First-principles data

HSE06-D3(BJ)//r²SCAN+rVV10 predicts that the etch step (*O)3Si(OH) + H2O(g) → (*O)2Si(OH)2 + *OH (H2O breaking the Si-O back bond, with a neighbouring group of the surface as the proton's relay) on single-silanol-terminated (101) surface of α-cristobalite SiO$_{2}$ with a hydroxyl density of 4.9 nm⁻² (1.63 nm² cell) (remark: r2SCAN+rVV10 missed its lab check on barriers; a higher saddle may lie on the way; a lower path may exist) has an activation barrier (from the adsorbed state) of 2.48 eV, a transition-state energy (relative to the separated reactants) of 1.76 eV and a reverse barrier of 1.15 eV.